Computed values

## reaction NbO2Br(g) → NbOBr(g) + O(g)
B2GP-PLYP-D3(BJ)//ωB97X-D3(BJ) results
remark: not checked against measurements
BDE at 0 K: 6.91 eV

## gas-phase dissociation BCl2(OSiMe3) → BCl2 + OSiMe3
PBE0-D3(BJ)//ωB97X-D3(BJ) results
remark: not checked against measurements
BDE at 0 K: 6.30 eV

## reaction AlH2I(g) → AlHI(g) + H(g)
ωB97M-V//ωB97X-D3(BJ) results
remark: not checked against measurements
BDE at 0 K: 3.54 eV

## the gas-phase dissociation ZnMe(OMe) → Zn(OMe) + CH3
PBE0-D3(BJ)//ωB97X-D3(BJ) results
remark: not checked against measurements
BDE at 0 K: 3.12 eV

## gas-phase dissociation MoO2(NEtMe) → MoO(NEtMe) + O
B2GP-PLYP-D3(BJ)//ωB97X-D3(BJ) results
remark: not checked against measurements
BDE at 0 K: 6.85 eV

## gas-phase dissociation SnH(OMe)2 → SnH(OMe) + OCH3
PBE0-D3(BJ)//ωB97X-D3(BJ) results
remark: not checked against measurements
BDE at 0 K: 1.68 eV

## reaction CaF2(g) → CaF(g) + F(g)
B2GP-PLYP-D3(BJ)//ωB97X-D3(BJ) results
remark: not checked against measurements
BDE at 0 K: 5.93 eV

## gas-phase atomization of HfO to Hf + O
B2GP-PLYP-D3(BJ)//ωB97X-D3(BJ) results
remark: not checked against measurements; includes a large, rough spin-orbit shift; an atom's spin-orbit lowering may be too small
BDE at 0 K: 8.48 eV

## reaction C3F6(g) → CF2CFCF2(g) + F(g), parent molecule: hexafluoropropene
CCSD(T)//ωB97X-D3(BJ) results
remark: not checked against measurements
BDE at 0 K: 5.12 eV

## reaction TeO2(OH)2(g) → TeO(OH)2(g) + O(g)
B2GP-PLYP-D3(BJ)//ωB97X-D3(BJ) results
remark: not checked against measurements
BDE at 0 K: 2.06 eV

## gas-phase dissociation WF5(NEt2) → WF4(NEt2) + F
PBE0-D3(BJ)//ωB97X-D3(BJ) results
remark: not checked against measurements
BDE at 0 K: 4.39 eV

## dissociation of gaseous C4H2 into two C2H fragments, parent molecule: butadiyne
B2GP-PLYP-D3(BJ)//ωB97X-D3(BJ) results
remark: not checked against measurements
BDE at 0 K: 7.25 eV